bare GaAs(110), C atom (in C2H6N; bonded to 3 H and N; one of 2 alike) of the adsorbed product of the step Ti(NMe2)4 → Ti(NMe2)3* + NMe2*, coverage 0.74 per nm²
functional: r2SCAN on r2SCAN+rVV10 geometries
remark: the product may have lower forms
Bader charge of C (ground state): 0.39 e
Bader charge of C (with the core hole, counting its charge): -0.76 e
adsorbate's gain of Bader electrons with the core hole (which overstates the charge transfer): 0.19

β-phase Si3N4(0001) at coverages of 6.0 NH2 nm⁻² and 6.0 NH nm⁻², reaction N-H* + SiHMe3 → N-SiMe3* + H2 (first ligand exchange), 1.50 nm² cell
functional: transition-state theory on HSE06-D3(BJ)//r2SCAN+rVV10 with a CCSD(T) cluster correction
remark: r2SCAN+rVV10 missed its lab check on barriers
log10 of the rate of crossing the barrier in s⁻¹ (from the gas at 1 Torr, per free site, 100 °C): -19.6
log10 of the rate of crossing the barrier in s⁻¹ (from the gas at 1 Torr, per free site, 200 °C): -15.5
log10 of the rate of crossing the barrier in s⁻¹ (from the gas at 1 Torr, per free site, 300 °C): -12.7
log10 of the rate of crossing the barrier in s⁻¹ (from the gas at 1 Torr, per free site, 400 °C): -10.8
log10 of the rate constant of crossing the barrier in s⁻¹ (from the adsorbed state, 100 °C): -12.8
log10 of the rate constant of crossing the barrier in s⁻¹ (from the adsorbed state, 200 °C): -7.7

SiCl3CH3* → SiCl2CH3* + Cl* on Co/Si-terminated CoSi2(110)
functional: rev-vdW-DF2
remark: not checked against measurements
reaction energy (each species adsorbed separately): -0.77 eV

a-HfSiO4, reaction Si-O + NH3 → Si-NH2 + H-O of one molecule with one Si-O bond, at one 1.6 Å bond picked for a low transition state, with the attacked Si bonded to 4 O, and the leaving O to 2 Si at an angle of 130° to the bond
functional: r2SCAN+rVV10
remark: a learned potential made the glass; other bonds change too
zero-point correction to the energy of the molecule beside the bond before it reacts (relative to the free gas and the empty glass): 0.14 eV

4H-carborundum, C vacancy next to a vanadium substitutional on Si, 4H polytype, charge +2, spin 1/2, on the hexagonal site of C and the quasi-cubic site of Si, about Cs symmetry
functional: DD-PBE0 on HSE06 geometries
net spin on all the C atoms: -0.04 electrons
net spin on all the Si atoms: 0.06 electrons
net spin on all the V atoms: 0.99 electrons

amorphous In-Ga-Zn oxide (In:Ga:Zn = 1:3:6), O atom (bonded to 1 In, 1 Ga and 1 Zn; 3.33 Å from the defect) at an O vacancy holding two H (charge +2; as one H on metal and a hydroxyl; the missing O was bonded to 3 In and 1 Zn; nearest metals In at 2.2 Å, In at 2.4 Å, Zn at 2.5 Å, In at 3.1 Å and In at 3.2 Å)
functional: HSE06 on r2SCAN geometries
remark: such values missed their lab check; a learned potential made the glass
quadrupole coupling C_Q of ¹⁷O: 5.24 MHz

RuO4 on clean monoclinic HfO2(001), coverage 0.95 per nm², intact
functional: HSE06-D3//r2SCAN+rVV10
remark: not checked against measurements; the surface is metastable, as it has a lower form; a bond of the surface opens
adsorption energy (negative if bound): -3.58 eV

gas-phase reaction Cr(CO)5(PF3) → Cr(CO)4(PF3) + CO
functional: a collision-limit estimate on ωB97M(2)//PBE0-D3(BJ)
remark: not checked against measurements
log10 of an upper bound on the high-pressure rate constant in s⁻¹ (200 °C): -3.0
log10 of an upper bound on the high-pressure rate constant in s⁻¹ (300 °C): 0.8
log10 of an upper bound on the high-pressure rate constant in s⁻¹ (400 °C): 3.4

hydrogen interstitial defect in a-In-Ge-O, In/Ge = 5/1, 155-atom sample no. 3
functional: DD-PBE0
remark: a learned potential made the glass; the activation energy is too high, to judge by measurements on In-Ga-Zn oxides
long-range migration barrier from the deepest site (charge +1): 1.24 eV

reaction of adsorbed MoBr4 with adsorbed SiI3 to adsorbed MoBr3 and adsorbed SiBrI3 on Si-terminated hexagonal MoSi2(10-11)
functional: rev-vdW-DF2
remark: this method missed its lab check; the surface itself rearranges; an adsorbate has partly split; close to its periodic image, so may depend on the cell's size; the path's real top is probably higher; only an estimate, as no saddle converged; further bonds break past the saddle
activation barrier from the separately adsorbed reactants: 1.10 eV

BH3/Mo(110) with 2.3 acac nm⁻² preadsorbed, 1.75 nm² cell, acac: acetylacetonate
functional: optB88-vdW//rev-vdW-DF2
remark: the same calculation in rev-vdW-DF2 missed its lab check on clean surfaces; the layer has a lower arrangement that the search missed; the clean surface's cell may differ in width
change in adsorption energy from the clean surface (positive if weaker): 0.08 eV

the aqueous equilibrium [TaO(OH)4(H2O)]⁻ + C6H5NO2 ⇌ [TaO(C6H4NO2)(OH)3]⁻ + 2 H2O, ligand, in any protonation state: picolinate
functional: LC-ωPBE-D3(BJ)/SMD//B3LYP-D4 with no outer waters
remark: not checked against measurements, and ωB97M-V/SMD's mean absolute error on binding constants is 9.3 log units
log10 of the equilibrium constant at 25 °C: 9.4

bare Ag(111) substrate, ordered monolayer of the thiol C7H8S (R-SH → RS* + ½ H2, R = benzyl), 4.63 molecules per nm², 2 per cell
functional: optB88-vdW on rev-vdW-DF2 geometries
remark: not checked against measurements; noisy by about 0.05 eV
work function of the uncoated surface: 4.79 eV

ordered Hf0.5Zr0.5O2 [Pc, monoclinic], H–Y defect pair (H_{i}–Y_{Hf}), polar orthorhombic phase, Hf and Zr in alternate (001) planes, charge +1, spin 1/2, about C1 symmetry, nucleus: O with 2 Zr at 2.11 to 2.16 Å, 1 O at 2.34 Å and 1 Y at 2.38 Å, with the most spin
functional: HSE06
isotropic ¹⁷O hyperfine coupling a: -51.6 MHz
axial ¹⁷O hyperfine coupling b (A∥ = a + 2b): -95.2 MHz
quadrupole coupling eQVzz/h of ¹⁷O: -10.4 MHz
field-gradient asymmetry η: 0.11
net spin on the atom (in its Voronoi cell): 0.613 electrons
net s spin on the atom (in its PAW sphere): 0.011 electrons

the aqueous cleavage of the Ga-O bond of Ga(OH)2(H2O)-OZn(OH)(H2O)2 (a cluster model of an oxide of In, Ga, Zn or Sn, such as IGZO or ITO) by acid hydrolysis with H3O⁺, 3 further explicit waters, etchant at 1 mol/L, hydrolysis
functional: LC-ωPBE-D3(BJ)/SMD//B3LYP-D4
remark: this method missed its lab check; the metal has fewer neighbors than in many solids, so may react far more easily than its film; the metal may hold too few waters; ωB97M-V's barriers on metals are below measured ones; forms with a further bridge, which can be much lower, were left out
Gibbs energy barrier at 25 °C (largest rise from the reactants or any minimum reached first): 71.8 kJ/mol
log10 of the Eyring rate per bond in s⁻¹ (25 °C, 1 mol/L of etchant): 0.2

adsorbate-free Ta(110), C atom (in C5H12AlO; bonded to 3 H and C, and to Ta of the surface) of reacted AlMe2(OiPr) (split into C5H12AlO (on Ta) and H (on Ta)), coverage 0.81 per nm²
functional: RPBE ΔSCF on r2SCAN+rVV10 geometries
remark: not checked against measurements; other products may be lower
core-level C 1s binding-energy shift (relative to C bonded to 3 H and C in gaseous AlMe2(OiPr), after adding the adsorbate-free surface's work function): -0.89 eV

ordered Mg0.5Zn0.5O [Pmc21, orthorhombic], Si substitutional on Zn, an ordered alloy, with the pure elements as reservoirs
functional: HSE06
remark: not checked against measurements
formation energy with Fermi level in mid gap: -4.00 eV
most stable charge with Fermi level in mid gap: 2 e
formation energy with Fermi level at valence band top (charge +2): -7.87 eV

sinoite (disilicon dinitride oxide), P interstitial migration, path: the lowest for long-range travel along one line, charge +1
functional: HSE06
remark: not checked against measurements
lowest principal value of the saddle's elastic dipole less the ground state's orientation average (positive if it expands the crystal): -9.4 eV
middle principal value of the saddle's elastic dipole less the ground state's orientation average (positive if it expands the crystal): -0.4 eV
highest principal value of the saddle's elastic dipole less the ground state's orientation average (positive if it expands the crystal): 5.4 eV

nickel trialuminide [Pnma, orthorhombic], cementite-type structure, axes c < a < b, in shear on (010) along [100], other stresses relaxed
functional: r2SCAN
strain normal to the plane (at 21% shear strain): 1.7 %
strain normal to the plane (at 22.8% shear strain): 2.2 %
strain normal to the plane (at 24.5% shear strain): 3.0 %

a shorted capacitor of polar (Pca21) Hf0.5Zr0.5O2 (001) between Ti-ended TiN(111) electrodes, 8 cation planes thick, ordered alloy, rock-salt TiN strained to fit the film, abrupt single-domain model, polarization counted from cubic fluorite, with Zr in place of all the outermost cations at its top interface, at the top electrode
functional: TASK on r2SCAN+rVV10 geometries
remark: the same calculation in r2SCAN+rVV10 missed its lab check; electrons in the film probably pin an interface's barrier; includes any change in the interface's bonding
change in the electron barrier on polarization switching (pointing away from the electrode minus toward it): 0.80 eV

rhombohedral yttrium oxide fluoride [R-3m, rhombohedral], Pt substitutional on Y
functional: r2SCAN with HSE06 band edges
remark: spin-orbit coupling matters here, and is left out; less sure for a partly filled d or f shell; the host's gap may be too narrow
transition level above valence band (-1/-3): 4.56 eV
transition level below conduction band (-1/-3): 2.08 eV

bare (110) facet of InP, etch step *PH2 + *PH → *P + PH3(g) (PH3 forming from PH2 and a neighbouring PH; once the site has reacted with 3 HCl), 1.47 nm² cell
functional: r2SCAN+rVV10
remark: not checked against measurements; the initial surface may have a lower form; the reference surface relaxed to a lower form
reaction energy (to the separated products): 1.37 eV
reaction energy (to the adsorbed products, before desorption): 0.16 eV

initially bare Cu(111), then modified (added O: 1.5 per nm²), recoil ejection of O from the surface, kick along the outward normal to the O atom, which has 3 O-Cu bonds to the surface and is outermost, 0.66 nm² cell at 0 K, one trajectory after a recoil of 5.02 eV
functional: r2SCAN molecular dynamics
remark: may be off, as the trajectory didn't conserve energy well
gain in potential energy (at 7.23 fs): 1.24 eV
gain in potential energy (at 16.52 fs): 3.13 eV
gain in potential energy (at 30.03 fs): 3.84 eV
gain in potential energy (at 47.73 fs): 4.29 eV
gain in potential energy (at 71.73 fs): 4.67 eV

amorphous multicomponent oxide with In, Ga and Zn cations in a mole ratio of 2:3:1, Ga atom (bonded to 4 O; 3.86 Å from the defect) at an O vacancy holding one H (charge -1; as H on metal; the missing O was bonded to 1 In and 2 Ga; nearest metals In at 1.8 Å, Ga at 1.8 Å, Ga at 2.4 Å, Zn at 2.8 Å and In at 2.9 Å)
functional: r2SCAN
remark: not checked against measurements; a learned potential made the glass; metals trap two of the electrons, and in HSE06 such forms are almost never as stable as charge +1; without the cell's charged background, about 0.2 eV higher per unit of positive charge; with the core hole its sign may differ
initial-state Ga 1s binding-energy shift (relative to its element's mean in the defect-free film): 0.32 eV
initial-state Ga 1s binding-energy shift (relative to the same atom without the defect): 0.02 eV